Computed values

At the r2SCAN meta-GGA level, CuSnIrS$_4$(101) in Imma (outermost layer Sn, subsurface Cu) shows a work function of 4.25 eV. At the r²SCAN with HSE06 band edges level, a Mg-on-Bi antisite ($\mathrm{Mg_{Bi}}$) in Bi$_6$MgO$_8$(SO$_4$)$_2$ in C2 (site 4c at 0.02 0 0.69) (remark: further charges may be stable) shows an emission width at 300 K (electron capture at charge 0) of 0.67 eV. According to r²SCAN+rVV10 with HSE06 band edges, V on Sn's site in Ag2CdSnS4 in I-42m has a unpaired electrons (charge +1) of 0.00, a unpaired electrons (charge 0) of 1 and a unpaired electrons (charge -1) of 2. According to r²SCAN with HSE06 band edges, N on the Sn site ($\mathrm{N_{Sn}}$) in half-Heusler TaCoSn (in the growth that favours it most) has a formation energy with Fermi level in mid gap of 6.14 eV. At the r²SCAN with HSE06 band edges level, a Tb monovacancy ($\mathrm{V_{Tb}}$) in Tb$_3$ONSe$_2$ in C2/m (site 4i at 0.19 0 0.68) shows a unpaired electrons outside 4f shells (charge +3) of 0.00, a unpaired electrons outside 4f shells (charge +2) of 1, a unpaired electrons outside 4f shells (charge +1) of 0.00, a unpaired electrons outside 4f shells (charge -1) of 0.00, a unpaired electrons outside 4f shells (charge -2) of 1 and a unpaired electrons outside 4f shells (charge -3) of 0.00. According to r2SCAN meta-GGA, a randomly mixed alloy of La$_{0.75}$Y$_{0.25}$ScO$_3$ in Pnma has a volume of 13.1 Å³ per atom. According to r²SCAN+rVV10, the (100) surface of Cs2TlBr5 in Pnma (ending in Cs over 3 Br, from the bulk band edges) has an electron affinity of 4.60 eV. According to r²SCAN with HSE06 band edges, an O monovacancy ($\mathrm{v_{O}}$) in Bi$_4$V$_2$O$_{11}$ in Cm (site 2a at 0.92 0 0.75) (remark: further charges may be stable; The perfect crystal gains by a distortion that a defect or a carrier set off in another calculation, so it is probably unstable at 0 K, and these numbers are for the undistorted form) has a unpaired electrons (charge +2) of 0.00 and a unpaired electrons (charge +1) of 1. According to r2SCAN meta-GGA, SrCuSeF(101) in P4/nmm (outermost layer Se, subsurface CuF, from the bulk band edges) has an electron affinity of 2.54 eV. At the HSE06 hybrid DFT level, the (001) surface of CaAgF3 in Pnma (ending in 2 F over F, from the bulk band edges) shows an electron affinity of 3.03 eV. According to r2SCAN meta-GGA, CuIn(10-10) in P6/mmm (outermost layer In, subsurface 2 Cu and, on the other side, outermost layer CuIn, subsurface In) has a mean surface energy of 0.94 J/m² and a mean tensile surface stress averaged over directions of 1.0 N/m. At the r2SCAN meta-GGA level, the (10-11) surface of YAl3C3 in P63/mmc (ending in half a plane of Y over AlC) shows an outer atoms move out from slab middle (Y) of 0.05 Å.